The (10-10) surface of PdPtGe (P63mc) (14.2 Å film) was studied in mBEEF (remark: doubtful: it includes the strain energy of another functional's geometry), where its surface energy σ equals 1.68 J/m^2.
Ti2Nb4Mo8AlAg (C2/m) was studied in DFT-HSE06 (remark: doubtful: the average over energy may be far from the value at the Fermi level itself, and can even change the other way), where its average DOS within approximately ±0.4 eV of the Fermi level equals 0.740 states/eV per atom.
Within r²SCAN+rVV10, NbW₃S₅Te₃ (No. 156) is found to have an average DOS within approximately ±0.4 eV of the Fermi level of 0.273 states/eV per atom.
The (101̄0) face of Y₄Zn₃Al (No. 166) (film thickness 7.2 Å) was studied in PET-MAD-S 1.6 (machine-learned potential), where its surface energy σ equals 1.28 J/m^2.